Pb₂SiGe₃ (#156); DFT-PBE; formation energy 0.24 eV/atom
GaInHgSe₄ (#39); DFT-PBEsol; formation energy -0.44 eV/atom
Ir2GeSi (Pmn21); PW91; formation energy -0.42 eV/atom
In4GaBN6 (Cm); DFT-PBEsol; formation energy -0.23 eV/atom
Ge3NbO8 (P-4m2); DFT-PBEsol; formation energy -1.78 eV/atom
ScGe₂SbS₅ (#156); vdW-DF; formation energy -0.87 eV/atom
Ti3Mo3C4Si2 (P3m1); DFT-PBEsol; formation energy -0.55 eV/atom
RuHfCa₂O₆ (#123); SevenNet-0 (machine-learned potential); formation energy -2.47 eV/atom
Sn₅Ag₉ (#156); PET-OMAD-S (machine-learned potential); formation energy 0.09 eV/atom
iron selenide (#194); r2SCAN+rVV10 (remark: doubtful: it includes the strain energy of another functional's geometry); formation energy -0.10 eV/atom; vs experiment: formation enthalpy -75 kJ/mol (NiAs type, 298 K)
AlInPAs (#156); DFT (r2SCAN); formation energy -0.49 eV/atom
AlZnScO₄ (#160); PW91; formation energy -2.95 eV/atom
Sn₅MgO₆ (#99); r2SCAN+D3(BJ); formation energy -1.60 eV/atom
GaAlAsBi (I212121); MS2; formation energy -0.17 eV/atom
L10 PtCo; MS2 (remark: doubtful: it includes the strain energy of another functional's geometry); formation energy -0.22 eV/atom
GeBi₂Te₄ (#119); DFT (LDA); formation energy -0.04 eV/atom; vs experiment: GeBi2Te4 (R-3m): formation enthalpy -149.8 kJ/mol (298 K, EMF)
wurtzite mercury telluride, starting prototype: wurtzite; PBE+D3; formation energy -0.07 eV/atom; vs experiment: HgTe (F-43m): formation enthalpy -33.89 kJ/mol, or -0.1756 eV/atom
VRuCN (#186); SevenNet-l3i5 (machine-learned potential); formation energy -0.15 eV/atom
Sr2PH (P4/mmm); PET-MAD-S 1.6 (machine-learned potential); formation energy -0.98 eV/atom
Ta6CN2 (P312); DFT (LDA); formation energy -1.03 eV/atom
SnSiO₄ (#14); DFT-PBEsol; formation energy -2.21 eV/atom
ReWTe₄ (#187); optB88-vdW (remark: doubtful: it includes the strain energy of another functional's geometry); formation energy 0.19 eV/atom
RhRu (#65); revPBE (remark: doubtful: it includes the strain energy of another functional's geometry); formation energy 0.41 eV/atom
Sr2SnTiO6 (P4/mmm), started as P4/mmm; DFT-PBEsol; formation energy -2.79 eV/atom